First-principles data

TASK on r²SCAN geometries predicts that SiGe (F-43m) with Bi on 6.25% of the Si sites (1.5×10²¹ cm⁻³) (ordered alloy, periodic array of neutral dopants, at the undoped r2SCAN lattice, no spin-orbit coupling) (remark: not checked against measurements) has a Fermi level relative to the conduction band minimum in the rigid-band model of the undoped host with the same number of electrons of 0.369 eV and a density of states at the Fermi energy for a rigid-band model of the pristine host with equal electron density of 6.4e+21 per eV per cm³.
TASK on r²SCAN geometries gives SiGe (F-43m) at a substitutional P doping level of 2.2×10²⁰ cm⁻³ (Ge-site dopant fraction x = 0.926%) (ordered alloy, periodic array of neutral dopants, at the undoped r2SCAN lattice, no spin-orbit coupling) (remark: not checked against measurements) a Fermi energy above the conduction band edge for jellium doping of the pure host to the same electron density of 0.103 eV.
LAK on r²SCAN geometries predicts that InAs (F-43m) with Te on 1.56% of the As sites (2.8×10²⁰ cm⁻³) (periodic array of neutral dopants, at the undoped r2SCAN+rVV10 lattice, no spin-orbit coupling) (remark: not checked against measurements) has a Fermi level relative to the conduction band minimum in the rigid-band model of the undoped host with the same number of electrons of 1.073 eV and a density of states at the Fermi energy for a rigid-band model of the pristine host with equal electron density of 1.8e+21 per eV per cm³.
TASK on r²SCAN geometries gives β-Ga2O3 (C2/m) with Ce on 4.17% of the Ga sites (1.6×10²¹ cm⁻³) (periodic array of neutral dopants, site beside 6 O, at the undoped r2SCAN lattice, site symmetry m, no spin-orbit coupling) (remark: not checked against measurements; dopant states pin the Fermi level, so the carrier count is an estimate) a Fermi level relative to the conduction band minimum in the rigid-band model of the undoped host with the same number of electrons of 0.337 eV and a density of states at the Fermi energy for a rigid-band model of the pristine host with equal electron density of 7.6e+20 per eV per cm³.